compound & symmetry & case & theory & remark & E$_{vac}$ − E$_{VBM}$ [eV] \\
\hline
(0001)-oriented rhombohedral GeAs$_2$Te$_4$ surface & R$\bar{3}$m, rhombohedral & terminated by Te over As, from the bulk band edges & HSE06 & - & 4.7 \\
(11$\bar{2}$0)-oriented trigonal SrGeWO$_6$ surface & P312, trigonal & terminated by a half-occupied layer of O over a half-occupied layer of O and O, from the bulk band edges & r²SCAN & - & 8.3 \\
(100)-oriented orthorhombic MgSnN$_2$ surface & Pna2$_1$, orthorhombic & terminated by MgSnN$_2$ over MgSnN$_2$, from the bulk band edges & r²SCAN & - & 5.5 \\
(001)-oriented tetragonal BaSm$_2$PtO$_5$ surface & P4/mbm, tetragonal & terminated by a half-occupied layer of O over Sm$_2$O, from the bulk band edges & HSE06 & 4f levels left out & 6.3 \\
(021)-oriented orthorhombic La$_3$SbSe$_6$ surface & Cmc2$_1$, orthorhombic & terminated by 2 Se over La, from the bulk band edges & HSE06 & - & 5.7 \\
(010)-oriented monoclinic Bi$_4$GeS$_7$ surface & Cm, monoclinic & terminated by Bi$_4$GeS$_7$ over Bi$_4$GeS$_7$, from the bulk band edges & r2SCAN+rVV10 & - & 5.1 \\
(100)-oriented tetragonal Bi$_2$MgO$_6$ surface & P4$_2$/mnm, tetragonal & terminated by 3 O over Bi$_2$Mg, from the bulk band edges & r²SCAN & - & 8.1 \\
(152)-oriented orthorhombic ordered Cd$_{0.6}$Zn$_{0.4}$Te$_{0.2}$Se$_{0.8}$ surface & Imm2, orthorhombic & terminated by Cd$_2$Se over CdZn$_2$TeSe$_3$, from the bulk band edges & HSE06 & - & 5.6 \\
(011)-oriented orthorhombic K$_3$NbS$_4$ surface & Pnma, orthorhombic & terminated by S over S, from the bulk band edges & r2SCAN+rVV10 & - & 6.0 \\
(110)-oriented triclinic ordered Ba$_{0.5}$Ca$_{0.5}$CoF$_4$ surface & P$\bar{1}$, triclinic & terminated by 2 F over F, from the bulk band edges & r2SCAN+U & - & 6.7 \\
SrFeRuO6 & P312 & (11-22) surface, ending in O over 2 O, from the bulk band edges & r2SCAN+U & - & 6.0 \\
(10$\bar{1}$2)-oriented hexagonal K$_6$Na$_3$AlSb$_4$ surface & P6$_3$/mmc, hexagonal & terminated by a half-occupied layer of K over Sb, from the bulk band edges & HSE06 & - & 3.0 \\
(001)-oriented orthorhombic K$_2$MoOCl$_5$ surface & Pnma, orthorhombic & terminated by Cl over OCl and Cl, from the bulk band edges & r2SCAN+rVV10 & - & 6.6 \\
(100)-oriented monoclinic KAu(SO$_4$)$_2$ surface & C2/c, monoclinic & terminated by O over S, O and O, from the bulk band edges & HSE06 & - & 10.2 \\
(001)-oriented orthorhombic CuVO$_4$ surface & Imma, orthorhombic & terminated by 2 O over V, from the bulk band edges & HSE06 & - & 8.8 \\
SeS2 & P1 & (100) surface, ending in S over 2 Se, from the bulk band edges & r2SCAN+rVV10 & - & 5.8 \\